Computed values

formula; symmetry; case; measured; method; remark; result
IrGe; No. 62; (010) face, slab thickness = 3.6 Å; -; DFT-r2SCAN; -; work function Φ 4.79 eV
IrAgTe4; P21/c; (010) surface, 13.2 Å film; -; DFT-PBEsol; -; γ_surf 0.49 J/m²
W3MoS4Te3Se; Pm; -; -; rev-vdW-DF2; -; "mh* (harmonic average over directions) 1.243 m0; ΔE_mix vs. Pm W3MoS4Se4 and Pm W3MoS4Te4 -8.488 meV/atom"
TaMoS4; No. 6; isolated sheet, layer count 1; -; PBE+D3(BJ); -; E_form -0.97 eV/atom
NiClI; R3m; sheet, 1 layer; -; revPBE; doubtful; IP 4.78 eV
magnesium antimonide; No. 164; Va_Mg[0] (6-fold site), 45-atom cell, Sb-rich growth conditions; -; DFT-PBEsol; -; formation enthalpy 1.29 eV
fcc copper; -; (110) face, slab thickness = 8.9 Å; Cu (Fm-3m): mean surface energy = 1.65 J/m² (solid-vapor); EAM (force field); -; γ_surf 1.48 J/m²
Mg2CdZnTe4; No. 156; Zn_Cd[0], relative to the pure elements, supercell of 32 atoms; -; PET-OMat-S (machine-learned potential); -; formation enthalpy -0.01 eV
Ga2TeSe; No. 160; isolated sheet, layer count 1; -; HSE06@PBE; doubtful; IP 5.46 eV
In2GaAl3P6; No. 8; -; -; GFN1-xTB (tight binding); -; "G_Hill 32.81 GPa; Hill Young's modulus EH 85.08 GPa; maximum zone-centre phonon frequency ω_max of the modelled cell 376.1 cm-1; ΔE_mix vs. R3m GaAlP2 and R3m InAlP2 -36.34 meV/atom; ν_VRH 0.297; Vickers hardness (empirical model) 4.954 GPa"
Cs2PtCl5F; No. 107; -; -; DFT (LDA); -; conduction-band effective mass 0.75 m0
platinum diarsenide; No. 164; (11-20) face, slab thickness = 7.2 Å; -; DFT-PBE; -; "average nearest-neighbor distance ⟨dNN⟩ 2.469 Å; slab thickness between the outermost nuclei 5.442 Å; minimum distance between any two atoms 2.449 Å"
In2NSb; No. 160; -; -; DFT-PBE; -; calculated energy gap 0.00 eV
Ti2CN; No. 166; B_C, 1/7 substitution; -; vdW-DF-cx; doubtful: it includes the strain energy of another functional's geometry; ΔE_sub 1.02 eV
B1 yttrium monosulfide; -; (001) face, slab thickness = 11.1 Å; -; PBE+SOC; -; work function Φ 2.45 eV
WReS2TeSe; No. 6; -; -; PET-OMat-S (machine-learned potential); doubtful: it includes the strain energy of another functional's geometry; E_form -0.33 eV/atom